First-principles data

Crystal	Symmetry	Theory	Remark	Result
La2ZnSi	P21/m, monoclinic	r²SCAN	metallic, and in good metals electrons carry most of the heat	bulk/shear modulus ratio 1.86; longitudinal acoustic velocity 4.01 km/s; sound velocity vT (shear mode) 2.24 km/s; Debye velocity 2.50 km/s; Debye temp. 248 K; minimum lattice thermal conductivity κ_min 0.53 W/mK
PuRhH4	Cmcm, orthorhombic	r²SCAN	-	plutonium site moment 4.53 Bohr magnetons; rhodium site moment 0.12 Bohr magnetons
TiFeNiSn	F-43m, cubic	r²SCAN	-	R(450 nm) 50 %; R(550 nm) 48 %; R(633 nm) 48 %; R(650 nm) 47 %
Hf4Cr4Si7	I4/mmm, tetragonal	r²SCAN	-	magnetization M 0.00 μ_B/atom
Ta2Nb5Ni6	R-3m, rhombohedral	r²SCAN	-	average Bader volume of Ta 15.9 Å^3; average Bader volume of Nb 14.9 Å^3; average Bader volume of Ni 13.2 Å^3
HfV6P4	P-6m2, hexagonal	r²SCAN	-	density of states at the Fermi level 0.56 per eV per atom
Mn3Pt4Al	I4/mmm	r²SCAN	-	N_3d(EF) of Mn in states/(eV·Mn atom) 0.13; N_5d(EF) of Pt in states/(eV·Pt atom) 0.10; N_3p(EF) of Al in states/(eV·Al atom) 0.17
CsZnNpS3	Cmcm, orthorhombic	r²SCAN+rVV10	-	valence band effective density of states Nv at 300 K 1.4e+20 cm⁻³; E(VB) − E(VB−1) in the spin channel of the valence-band maximum 0.00 eV; energy offset to the valence-band maximum of the other spin channel 2.31 eV